{"compound": "MgCaSiS4", "space_group": "No. 62", "method": "r²SCAN+U ΔSCF", "Stokes shift of divalent europium [eV]": 0.29}